First-principles data

We ran DFT-PBEsol on an isolated Co adatom on Ru(0001) with 25% Bi in the top layer (remark: the same calculation in r2SCAN+rVV10 missed its lab check on metal adatoms; the adatom is metastable, as it's lower once it enters or rearranges the surface; the clean slab's structure differs between functionals; the added element's arrangement is assumed) and found that its adatom adsorption energy, E_ads = E(slab+atom) − E(slab) − E(atom) is -4.427 eV.